- c-Si, Re$_{i}$ center, charge -1, spin 1, about Td symmetry, nucleus: Si with 4 Si at 2.35 to 2.38 Å and 1 Re at 2.71 Å, 2.71 Å from the atom with the most spin, mean of 6 alike: DD-PBE0 on HSE06 geometries (remark: sensitive to the k-mesh) net spin within the atom's Voronoi cell 0.016 electrons